At the SevenNet-0 (machine-learned potential) level, a neutral Sc monovacancy ($\mathrm{V_{Sc}}$) (3-fold site) in rhombohedral Sc$_3$C in R$\bar{3}$m, #166 (36-atom cell, Sc-rich) shows a defect formation energy of 3.6 eV.

According to r2SCAN meta-GGA, a neutral Al monovacancy ($\mathrm{V_{Al}}$) (next to 6 Al, 4 Ni and 4 Pt) in orthorhombic Pt$_2$Ni$_3$CuAl$_6$ in Amm2, #38 (24-atom cell, from the pure elements) has a defect formation energy of 2.0 eV.

At the DFT (PBEsol) level, a neutral Se monovacancy ($\mathrm{V_{Se}}$) (site 3 of 3) in orthorhombic Zn$_6$SSe$_5$ in Pmm2, #25 (24-atom cell, from the pure elements) shows a defect formation energy of 3.6 eV.

At the r2SCAN meta-GGA level, a neutral Al vacancy (site 2 of 2) in ScZr12Al3 in P4/mmm (32-atom cell, from the pure elements) shows a defect formation energy of 3.8 eV.

According to DFT-LDA, a neutral O monovacancy ($\mathrm{V_{O}}$) (4-fold site) in orthorhombic indium titanate (In$_2$TiO$_5$) in Cmcm, #63 (32-atom cell, from the pure elements) (remark: doubtful: it includes the strain energy of another functional's geometry) has a defect formation energy of 4.3 eV.

At the r2SCAN meta-GGA level, a neutral Rh-on-Au antisite ($\mathrm{Rh_{Au}}$) in tetragonal Rh$_5$AuIn$_4$ in P4/mmm, #123 (40-atom cell, from the pure elements) shows a defect formation energy of 0.9 eV.

At the DFT-LDA level, a neutral native Mg interstitial ($\mathrm{Mg_{i}}$) in rhombohedral MgCd$_2$Zn$_4$Te$_7$ in R3m, #160 (42-atom cell, from the pure elements) (remark: doubtful: it includes the strain energy of another functional's geometry) shows a defect formation energy of 0.5 eV.

At the MACE-MPA-0+D3(BJ) (machine-learned potential) level, a neutral B-on-Al antisite ($\mathrm{B_{Al}}$) in orthorhombic AlBNP in Pmc2$_1$, #26 (64-atom cell, from the pure elements) shows a defect formation energy of 1.8 eV.

At the HSE06 hybrid DFT level, a neutral W vacancy in V11W2 in R-3m (52-atom cell, W-rich) (remark: doubtful: it includes the strain energy of another functional's geometry) shows a defect formation energy of 6.5 eV.

According to DFT (PBEsol), a neutral Cu-on-Au antisite ($\mathrm{Cu_{Au}}$) (site 3 of 3) in monoclinic Ca$_6$Au$_5$Cu in C2/m, #12 (36-atom cell, from the pure elements) has a defect formation energy of 1.5 eV.

According to HSE06 hybrid DFT, a neutral Sb monovacancy ($\mathrm{V_{Sb}}$) (site 1 of 3) in tetragonal Ca$_2$Rh$_3$CuSb$_4$ in P$\bar{4}$m2, #115 (30-atom cell, from the pure elements) (remark: doubtful: it includes the strain energy of another functional's geometry) has a defect formation energy of 2.0 eV.

According to DFT-LDA, a neutral Al vacancy (site 5 of 6) in Al8P7As in Amm2 (32-atom cell, from the pure elements) (remark: doubtful: it includes the strain energy of another functional's geometry) has a defect formation energy of 4.3 eV.

At the r2SCAN+D3(BJ) level, a neutral H interstitial ($\mathrm{H_{i}}$) in triclinic PdTe$_4$ in P$\bar{1}$, #2 (30-atom cell, Pd-rich) (remark: doubtful: it includes the strain energy of another functional's geometry) shows a defect formation energy of 0.3 eV.

According to PET-OMat-S (machine-learned potential), a neutral native Ba interstitial ($\mathrm{Ba_{i}}$) in hexagonal Ba$_2$Sr$_3$Ga$_5$Sn in P$\bar{6}$m2, #187 (33-atom cell, from the pure elements) has a defect formation energy of 3.2 eV.

At the HSE06 hybrid DFT level, a neutral N monovacancy ($\mathrm{V_{N}}$) in hexagonal TiNbWN$_3$ in P$\bar{6}$, #174 (36-atom cell, from the pure elements) (remark: doubtful: it includes the strain energy of another functional's geometry) shows a defect formation energy of 4.5 eV.

At the r2SCAN+D3(BJ) level, a neutral O monovacancy ($\mathrm{V_{O}}$) (site 1 of 4) in monoclinic O$_2$I in P2$_1$/c, #14 (24-atom cell, O-rich) shows a defect formation energy of 1.5 eV.

According to HSE06 hybrid DFT, a neutral native P interstitial ($\mathrm{P_{i}}$) in hexagonal Zr$_4$GaPN$_2$ in P$\bar{6}$m2, #187 (32-atom cell, from the pure elements) (remark: doubtful: it includes the strain energy of another functional's geometry) has a defect formation energy of -0.3 eV.

According to r2SCAN meta-GGA, a neutral Mo monovacancy ($\mathrm{V_{Mo}}$) (site 1 of 3) in rhombohedral ordered W$_{0.125}$Mo$_{0.875}$ in R$\bar{3}$m, #166 (32-atom cell, Mo-rich) has a defect formation energy of 3.1 eV.

According to r2SCAN+D4, a neutral Ga monovacancy ($\mathrm{V_{Ga}}$) in tetragonal Ga$_2$S$_2$Se in I4$_1$md, #109 (40-atom cell, from the pure elements) (remark: doubtful: it includes the strain energy of another functional's geometry) has a defect formation energy of 3.8 eV.

According to HSE06 hybrid DFT, a neutral Mg-on-Th antisite in Mg2Th in Fd-3m (24-atom cell, Mg-rich) (remark: doubtful: it includes the strain energy of another functional's geometry) has a defect formation energy of 0.1 eV.

At the DFT (PBEsol) level, a neutral Y monovacancy ($\mathrm{V_{Y}}$) in orthorhombic SrYAgSTe$_2$ in Cmcm, #63 (36-atom cell, from the pure elements) (remark: doubtful: the cell, or its vacuum, may be too small for this result) shows a defect formation energy of 5.8 eV.

According to r2SCAN meta-GGA, a neutral P vacancy in MnNi5P in P4/mmm (28-atom cell, from the pure elements) has a defect formation energy of 4.0 eV.

According to HSE06 hybrid DFT, a neutral Ag monovacancy ($\mathrm{V_{Ag}}$) (site 1 of 2) in tetragonal Ag$_4$Zn$_3$ in I4/mmm, #139 (35-atom cell, Zn-rich) (remark: doubtful: it includes the strain energy of another functional's geometry) has a defect formation energy of 0.4 eV.

According to SG4, a neutral Se monovacancy ($\mathrm{V_{Se}}$) (site 2 of 5) in monoclinic K$_2$Y$_4$Cu$_4$Se$_9$ in C2/m, #12 (38-atom cell, from the pure elements) (remark: doubtful: it includes the strain energy of another functional's geometry) has a defect formation energy of 3.6 eV.